Computed values

Calculations on Ge on Sn's site in rutile SnO2 [P42/mnm] (in the growth that favours it most, with chemical potentials relative to the elements of -3.25 eV for Ge and -3.41 eV for Sn) with r²SCAN with HSE06 band edges (remark: not checked against measurements) yield a formation energy at the VBM for charge state +2 of 0.50 eV, a formation energy at the VBM for charge state 0 of 0.53 eV and a ΔH$_{f}$ (E$_{F}$ = E$_{VBM}$ + E$_{g}$/2) of 0.53 eV.
With r²SCAN with HSE06 band edges, we obtain for substitutional rhenium on the silicon site (Re$_{\mathrm{Si}}$) in zinc-blende SiC (at the chemical-potential limit giving the lowest formation energy, Δμ(Re) = -0.13 eV, Δμ(Si) = -0.59 eV (elemental references)) (remark: not checked against measurements) a formation energy at the VBM for charge state +2 of 1.81 eV, a formation energy at the VBM for charge state +1 of 2.29 eV, a formation energy at the VBM for charge state 0 of 4.51 eV, a formation energy at the VBM for charge state -1 of 7.32 eV and a ΔH$_{f}$ (E$_{F}$ = E$_{VBM}$ + E$_{g}$/2) of 3.40 eV.
Calculations on As on O's site in cubic SrTiO3 [Pm-3m] (in the growth that favours it most, with chemical potentials relative to the elements of -0.14 eV for As and -4.27 eV for O) with r²SCAN with HSE06 band edges (remark: an unsure finite-size correction; not checked against measurements) yield a formation energy at the VBM for charge state +5 of -6.94 eV.
With r²SCAN with HSE06 band edges, we obtain for substitutional hafnium on the aluminum site (Hf$_{\mathrm{Al}}$) in alpha-Al$_{2}$O$_{3}$ (at the chemical-potential limit giving the lowest formation energy, Δμ(Hf) = -0.85 eV, Δμ(Al) = -0.35 eV (elemental references)) (remark: the defect may not keep this charge in a larger cell; an unsure finite-size correction; not checked against measurements) a formation energy at the VBM for charge state -4 of 36.73 eV.
With r²SCAN with HSE06 band edges + a hydrogenic model with r²SCAN's band mass, we obtain for substitutional silicon on the gallium site (Si$_{\mathrm{Ga}}$) in GaN (at the chemical-potential limit giving the lowest formation energy, Δμ(Si) = -1.24 eV, Δμ(Ga) = 0 eV (elemental references)) (remark: not checked against measurements) a formation energy at the VBM for charge state 0 of 1.08 eV.
With HSE06 hybrid DFT, we obtain for a manganese interstitial defect (Mn$_{\mathrm{i}}$) in monoclinic HfO$_{2}$ [P2$_{1}$/c, #14] (Δμ$_{i}$ = 0 for all elements, relative to the elemental phases) (remark: a lower state may be missing; a hybrid suits this metal reservoir poorly; not checked against measurements) a formation energy at the VBM for charge state 0 of 4.29 eV and a formation energy at the VBM for charge state -1 of 9.36 eV.
Calculations on interstitial Cu in α-quartz SiO2 [P3221] (in the growth that favours it most, with chemical potentials relative to the elements of 0 eV for Cu) with r²SCAN with HSE06 band edges (remark: a lower state may be missing; not checked against measurements) yield a formation energy at the VBM for charge state +1 of -1.67 eV, a formation energy at the VBM for charge state 0 of 4.66 eV, a formation energy at the VBM for charge state -1 of 10.49 eV and a ΔH$_{f}$ (E$_{F}$ = E$_{VBM}$ + E$_{g}$/2) of 2.22 eV.
Calculations on substitutional arsenic on the boron site (As$_{\mathrm{B}}$) in c-BN (at the chemical-potential limit giving the lowest formation energy, Δμ(As) = 0 eV, Δμ(B) = -1.6 eV (elemental references)) with r²SCAN with HSE06 band edges (remark: not checked against measurements) yield a formation energy at the VBM for charge state +1 of 6.44 eV and a formation energy at the VBM for charge state 0 of 10.87 eV.